r2SCAN predicts that the (211) surface plane of thallium(I) chloride (space group No. 221) has a surface energy of 0.19 J/m2. r2SCAN predicts that Nb7Mo5 (space group No. 65) has a spectral width of the hyperbolic region of 0.00 eV, a CIELAB chroma C*ab of 0.0, a L* of 82, a colour coordinate a* of 0.00, a b* color value (+ yellow, − blue) of 0.0 and a lowest principal plasma energy of 6.59 eV. r2SCAN gives CaNbN2 (space group No. 166) a net spin moment of 0.00 μB/atom. r2SCANh gives In5P3Te3 (space group No. 8) a calculated min. direct gap of 1.12 eV, a calculated Eg (with SOC) of 1.03 eV, a crystal density of 5.27 g/cc and a ΔE vs. competing phases of 33 meV/atom. r2SCAN predicts that CdAlBiTe (space group No. 160) has an average volume per atom of 33.5 A^3/atom. rev-vdW-DF2 predicts that Pr3Nd2Te6 (space group No. 12) has a formation energy per atom of -1.49 eV atom⁻¹. r2SCAN predicts that the (101) surface plane of Nb8Tc (space group No. 139) has a surface energy of 2.60 J/m2. r2SCAN predicts that the (110) surface plane of BaPd4Bi2 (space group No. 140) has a surface energy of 0.79 J/m2. HSE06 gives Dy2O2(CN2) (space group No. 164) a lattice thermal conductivity along the a axis at 300 K from the Boltzmann transport equation with HSE06 of 9.76 W/mK, a BTE-calculated LTC along the b axis at 300 K using HSE06 of 9.76 W/mK, a lattice thermal conductivity along the c axis at 300 K (BTE, HSE06) of 6.39 W/mK, a Λ50 at 300 K (phonon BTE, HSE06) of 31.1 nm, a HSE06-BTE average κ_lat at 300 K with no isotope scattering of 8.67 W/mK and a proportion of heat-carrying phonon scattering due to 4-phonon interactions at 300 K (Peierls-Boltzmann equation, HSE06 hybrid functional) of 10.1 %. a fit to the RPA's screening (on r2SCAN's bands) predicts that sodalite-type Ca4Al6O12Te has an inverse screening length of 1.26 Å⁻¹. r2SCAN gives Zr6AlO (space group R-3) a phonon-limited resistivity at 300 K along the most conductive direction (r2SCAN, with any spin-orbit correction) of 74.51 μΩ·cm. phonons at Γ and the response to a field (r2SCAN) gives RbAs (space group No. 19) a static permittivity entered in the AMSET transport calculation of 10.3 and an effective polar optical phonon energy of 11 meV.